First-principles data

Ac-In compound Ac3In in P6_3/mmc, #194, substitutional Hf on the Ac site (Hf_Ac), substituted fraction x = 1/18 / DFT (r2SCAN) / ΔE_sub 1.49 eV
CdZnSeTe in R3m, #160, substitutional Ag on the Zn site (Ag_Zn), substituted fraction x = 1/7 / DFT (r2SCAN) (remark: doubtful: it includes the strain energy of another functional's geometry) / ΔE_sub 1.20 eV